Computed values

PBEsol on rescaled r2SCAN geometries predicts that a free-standing 1.28 nm thick (100) film of NiSi (space group Pnma) (20 atomic layers, both faces Si-terminated and cut 0.87 Å above the next Ni layer, 300 K, current along [001]) (remark: not checked against measurements) has a width-normalised ballistic conductance for a chemical potential shift of -0.2 eV of 6.42 G₀/nm, a width-normalised ballistic conductance for a chemical potential shift of -0.1 eV of 6.95 G₀/nm, a width-normalised ballistic conductance for a chemical potential shift of +0.1 eV of 5.55 G₀/nm and a width-normalised ballistic conductance for a chemical potential shift of +0.2 eV of 5.53 G₀/nm. ωB97M-V//ωB97X-D3(BJ) predicts that the Ga(NH$_2$)$_2$ + H⁺ + 2e⁻ channel in the electron ionization of gas-phase GaH(NH$_2$)$_2$ (remark: not checked against measurements) has a thermochemical threshold E$_{th}$(0 K) of 17.01 eV. rev-vdW-DF2//r2SCAN+rVV10 predicts that butylsilane adsorbed on methyl-terminated amorphous SiO$_2$ with residual OH (2.8 Si-CH$_3$ and 1.4 OH per nm²), a model of SiOCH (1.45 nm² surface unit cell) (remark: not checked against measurements; one patch of a glass that a learned potential made; the slab may have a lower form) has a molecular adsorption energy, E(surface + molecule) − E(surface) − E(molecule) of -0.56 eV. ωB97M-V/SMD//B3LYP-D4 gives aqueous Ti-O scission with HF as the etching species (Ti(OH)$_3$-OTi(OH)$_3$ cluster for TiO$_2$) (1 M etchant, 3 more waters treated explicitly, bond from the metal to the incoming group forms first) (remark: this method missed its lab check; the metal has fewer neighbors than in many solids, so may react far more easily than its film; the metal may hold too few waters; ωB97M-V's barriers on metals are below measured ones; forms with a further bridge, which can be much lower, were left out) a Gibbs free energy barrier at 25 °C (largest rise from the reactants or any preceding minimum) of 48.1 kJ/mol and a log₁₀(k$_{TST}$/s⁻¹) per bond (25 °C, [etchant] = 1 M) of 4.4. B2GP-PLYP-D3(BJ)//ωB97X-D3(BJ) gives the gas-phase ion-pair formation e⁻ + Hmmp → CH3OCHC(CH3)2OH⁺ + H⁻ + e⁻ (parent molecule: 1-methoxy-2-methyl-2-propanol) (remark: not checked against measurements) a thermochemical threshold E$_{th}$(0 K) of 9.76 eV. r2SCAN+rVV10 predicts that polar orthorhombic Hf$_{0.5}$Zr$_{0.5}$O$_2$ (space group 29) with a cation-site Ge fraction of 6.25% (Hf$_{15}$Zr$_{15}$Ge$_2$O$_{64}$ SQS (one configuration), (111) film strained biaxially by 0%, collective polarization reversal with role reversal of polar and spacer layers) (remark: not checked against measurements) has an E$_{reversed}$ − E$_{initial}$ (dopants fixed in place) of 0.1 meV per formula unit, a P$_s$ = ΔP/2 along the c axis of 44.5 μC/cm² and an out-of-plane P$_s$ of 26.0 μC/cm². r2SCAN+rVV10//rev-vdW-DF2 predicts that the dissociation of adsorbed CCCHCHCHCHCHO into adsorbed CCCHCHCHCHCO and H on Cu(111) (remark: not checked against measurements) has a ΔE$_{rxn}$ (species adsorbed separately) of 0.84 eV. rev-vdW-DF2 gives Al(CH3)Cl2 adsorbed on Mo(111) a ZPE change on adsorption of -0.01 eV, a q$_{ads}$ (Bader) of -0.50 e, a ΔΦ upon adsorption (1 adsorbate per 1.2 nm²) of 0.07 eV and a largest harmonic frequency of the adsorbed species of 2983 1/cm. DFT-PBEsol gives layered hexagonal (held flat) AlN with Lu on 41.7% of the cation sites (stress-free, one quasi-random Al28Lu20N48 cell) (remark: not checked against measurements) a unit-cell edge length a of 3.551 Å and a lattice parameter c of 4.465 Å. DFT-PBEsol predicts that a Hf-on-Al substitution ($\mathrm{Hf_{Al}}$) in L12 scandium trialuminide (remark: not checked against measurements) has a relaxation volume ΔV$_{rel}$ of 11.3 Å³, a lower bound over defect orientations of the formation energy change per unit tensile biaxial strain in the (001) plane of -115 meV/%, a largest (most positive or least negative) strain derivative of the formation energy among defect orientations, (001) biaxial tension of -76 meV/%, a rate of change of the formation energy with uniaxial-stress tensile strain along [100], lowest value over orientations of -63 meV/% and a highest slope of formation energy vs. tensile strain among defect orientations, uniaxial stress along [100] of -31 meV/%. r2SCAN molecular dynamics gives one impact of a neutral 15 eV He atom on pristine W(100) (target at 0 K, bombarded at normal incidence, line of incidence 1.29 and 1.64 Å from two W atoms in the top surface plane, depth zero at the highest host atom, negative on the vacuum side) (remark: one trajectory, not a mean) a depth z of the projectile 0.5 fs into the simulation of -3.27 Å, a depth z of the projectile 2.9 fs into the simulation of -2.62 Å, a depth z of the projectile 5.4 fs into the simulation of -1.97 Å, a depth z of the projectile 7.8 fs into the simulation of -1.32 Å, a depth z of the projectile 10.5 fs into the simulation of -0.68 Å and a depth z of the projectile 13.7 fs into the simulation of -0.07 Å. DFT-r2SCAN predicts that molecular O$_2$ trapped interstitially in an amorphous In/Ga/Zn oxide, In:Ga:Zn = 3:2:1 (void-adjacent site where it sits as triplet O$_2$ in charge state 0, neither O bonded to a metal) (remark: a learned potential made the glass; not checked against measurements, and a related check on crystals missed; one site in one model; includes a lasting rearrangement of the glass) has a defect correlation energy U_eff of -0.55 eV. r2SCAN with semicore states gives an In atom (bonded to 5 O at 2.03 to 2.24 Å) in non-crystalline In-Zn oxide of metal composition In:Zn = 1:3 (pristine, quenched model 3) (remark: such values missed their lab check, which had only other elements; a learned potential made the glass) a ¹¹⁵In nuclear quadrupole coupling constant (C_Q) of 122 MHz. rev-vdW-DF2 gives the dissociation step SiI(a) → I(a) + Si(a) on a C54-type TiSi$_2$(111) slab terminated by Si (remark: this method missed its lab check; the saddle is mainly another motion than the bond's breaking) an activation energy from the adsorbed reactant of 0.39 eV. DFT-r2SCAN predicts that a Zn atom (bonded to 4 O; 3.87 Å from the defect) at an O vacancy holding two H (charge 0; as two H on metals; the missing O was bonded to 3 In and 1 Zn; nearest metals In at 1.8 Å, Zn at 2.0 Å, In at 2.2 Å, In at 2.6 Å and Ga at 3.5 Å) in InGaZnO$_4$ (amorphous) (remark: such values missed their lab check; a learned potential made the glass; includes a lasting rearrangement of the glass) has a ⁶⁷Zn quadrupolar coupling constant C_Q of 26.8 MHz and an asymmetry η$_Q$ of the quadrupole coupling tensor of 0.36. DFT-PBEsol gives the (221)[1-10] symmetric tilt grain boundary in C11b MoSi2 (remark: not checked against measurements) a grain-boundary energy, γ$_{GB}$ of 1.768 J/m2. rev-vdW-DF2//r2SCAN+rVV10 predicts that the reaction SiMe2Cl2 → SiC2H6* + Cl* + Cl* (in which further bonds part too; SiMe2Cl2 = dichlorodimethylsilane) on pristine Ru(0001) (1.01 nm² surface unit cell) (remark: r2SCAN+rVV10 missed its lab check on barriers) has an E$_a$ from the adsorbed state of 0.47 eV and an apparent barrier (transition state vs. separated reactants) of -0.20 eV. ωB97M-V//r2SCAN+rVV10 predicts that RuCp2 adsorbed on bare monoclinic HfO2(001) (molecularly adsorbed at 0.95 per nm²) (remark: not checked against measurements; the surface is metastable, as it has a lower form; a bond of the surface opens) has an energy of adsorption, negative when adsorption is favorable of -1.26 eV. RPBE//rev-vdW-DF2 gives the (201) surface of CoSi (cobalt monosilicide) (space group P2$_1$3) (outer planes as cut: Co/Si/Si/Si at depths of 0.0/0.2/0.4/0.8 Å) (remark: not checked against measurements) an E$_{surf}$ (at mid-range chemical potentials) of 2.12 J/m2. RPBE//rev-vdW-DF2 predicts that N(CH$_3$)$_2$* + SiH* formation from SiHN(CH$_3$)$_2$* on the (210) plane of HfSi with a terminating Si layer (unit cell edges b < c < a) (remark: not checked against measurements) has a ΔE$_{rxn}$ (species adsorbed separately) of 0.50 eV. rev-vdW-DF2 on r2SCAN+rVV10 geometries gives lone Ca atom on a substrate-free pristine 1H-MoS$_2$ single layer (remark: the same calculation in r2SCAN+rVV10 missed its lab check) a binding strength at the deepest site, measured from the isolated atom (positive if bound) of 1.35 eV and an energy at the top of the pass-through barrier, relative to the atom far from the sheet of 4.89 eV. DFT-HSE06 predicts that an O-on-S substitution ($\mathrm{O_{S}}$) in greenockite (cadmium monosulfide) (chemical potentials referenced to the elemental phases) (remark: not checked against measurements) has a defect formation energy with E$_F$ halfway between the VBM and CBM of -0.20 eV, a thermodynamically stable charge state at E$_F$ = E$_{VBM}$ + E$_g$/2 of 0.00 e and a formation energy (charge 0, Fermi level at VBM) of -0.20 eV. PBEsol on rescaled r2SCAN geometries (VASP) predicts that substitutional Al on the Si site at the (111) intrinsic stacking fault in SiC (carborundum) (space group F$\bar{4}$3m) (in the q = -1 charge state) (remark: not checked against measurements; uncertain by about 0.01 eV from the potential step across the fault) has a dopant segregation energy at the site closest to the fault plane, taken from the side of the polar fault with the lower dopant energy, negative values meaning segregation is favored of 0.043 eV and a dopant segregation energy at the most favorable site near the fault, taken from the side of the polar fault with the lower dopant energy, negative values meaning segregation is favored of -0.030 eV. r2SCAN+rVV10 gives polar orthorhombic (Pca21) Hf0.5Zr0.5O2 with Zn on 3.12% of the cation sites and compensating vacancies on 1.56% of the O sites ((001) film at +2% biaxial strain, one quasi-random Zr16Hf15ZnO63 cell, single domain, axis 1 the long one and 3 along the polarization as counted from fluorite) (remark: not checked against measurements) a stiffness matrix element C44 of 79 GPa, a stiffness matrix element C55 of 67 GPa and a stiffness matrix element C66 of 99 GPa. In the lab, GaAs (F-43m) shows a defect level below the conduction band of 5.8 meV, or 0.0058 eV (for Si, shallow donor). In the lab, GaAs (zincblende, F-43m) shows a defect level below the conduction band of 0.0058 eV (for Si, donor, Ga site). r2SCAN with HSE06 band edges + a hydrogenic model with r2SCAN's band mass predicts that Si on Ga's site in zinc-blende GaAs (space group F-43m) (remark: spin-orbit coupling matters here, and is left out; not converged with the cell's size; this method missed its lab check) has a (+/0) CTL above the VBM of 1.35 eV and a (+/0) CTL below the CBM of 0.01 eV. harmonic transition-state theory on RPBE//rev-vdW-DF2 gives the reaction Ti(C2H5)CpCl2* → Ti(C2H4)CpCl2* + H* on Al-terminated γ-TiAl(110) (remark: may include the slab's own magnetism; the barrier may be too low, as DFT didn't follow the whole path; the barrier may be far too high, as the path may not begin at the reactant's lowest pose) a log10 k$_f$(200 °C) in s⁻¹ of 3.3, a log10 k$_f$(300 °C) in s⁻¹ of 4.9, a log10 k$_f$(400 °C) in s⁻¹ of 6.0 and a log10 of the reverse rate constant in s⁻¹ at 300 °C, per site at unit coverages of 6.8. r2SCAN ΔSCF on r2SCAN+rVV10 geometries predicts that a C atom (in C6H18HfN3; bonded to 3 H and N; C-N 1.45 Å) of the adsorbed product of the step Hf(NMe2)4 → Hf(NMe2)3* + NMe2* on bare Rh(111) surface (adsorbed at an areal density of 1.01/nm²) (remark: its lab check passed, but had no case like this; the product may have lower forms; the hole is probably overscreened in this small cell) has a C 1s core-level binding energy relative to E$_F$ (calibrated against one experimental peak) of 285.64 eV. r2SCAN + transition-state theory predicts that H interstitial in amorphous In-Ga-O (In:Ga = 1:1) (structure 6, 180 atoms per cell) (remark: a learned potential made the glass; not checked against measurements) has a D(H⁺)/D(D⁺) at 100 °C of 2.2, a D(H⁺)/D(D⁺) at 200 °C of 1.8, a D(H⁺)/D(D⁺) at 300 °C of 1.7 and a D(H⁺)/D(D⁺) at 400 °C of 1.6. HSE06 on r2SCAN geometries gives an O atom (bonded to 3 In at 2.01 to 2.13 Å) in amorphous In-Ga-Zn oxide (In:Ga:Zn = 2:2:1) (defect-free, quenched sample 1) (remark: such values missed their lab check; a learned potential made the glass) a ¹⁷O quadrupole coupling C_Q (eQV_zz/h) of 4.78 MHz. ωB97M-V//ωB97X-D3(BJ) predicts that the gas-phase dissociation AlH2(NMe3)⁺ → AlH2 + NMe3⁺ (remark: not checked against measurements) has a dissociation energy at 0 K of 3.79 eV. ωB97M-V//ωB97X-D3(BJ) predicts that the gas-phase dissociation ZrCpMe⁺ → ZrMe⁺ + Cp (remark: not checked against measurements) has a dissociation energy at 0 K of 4.98 eV. PBEsol + defect scattering theory gives interstitial Zn in CoSi2 (space group Fm-3m) (remark: not checked against measurements; may not be converged with the cell's size) a residual resistivity per atomic percent in the dilute limit of 5.06 μΩ cm per at.%.